Computed values

Task: estimate the r²SCAN result for S substituting for Al at the Σ5 (210)[001] symmetric tilt grain boundary in CsCl-type NiAl (most stable site, one solute atom per 0.73 nm²).
Answer: solute-to-nearest-Ni distance for the S solute 2.22 angstrom, solute-to-nearest-Al distance for the S solute 2.80 angstrom, Bader charge on the S solute atom -0.80 e and sulfur solute atomic volume from Voronoi analysis 12.9 Å³